vacant O site near the boundary between non-crystalline HfO2 and non-crystalline InGa3Zn2O8, a-InGa3Zn2O8 side, 0.7 Å from interface 1, local coordination 1 Ga + 1 Hf + 1 Zn, Fermi level at the valence band maximum of a-InGa3Zn2O8, O2 molecule reference by r2SCAN (remark: one site in one model; not checked against measurements) → formation energy for a defect charge of 0 3.39 eV
N on O's site in amorphous In-Ga-Zn oxide (In:Ga:Zn = 1:1:2), at an O site originally bonded to Ga at 1.79 Å, Ga at 1.85 Å, Zn at 1.94 Å, Fermi level at the conduction band minimum, against ½N2 and ½O2 by r2SCAN (remark: a learned potential made the glass; not checked against measurements, and a related check on crystals missed; one site in one model) → energy of formation for charge state +1 5.13 eV, energy of formation for charge state -1 3.78 eV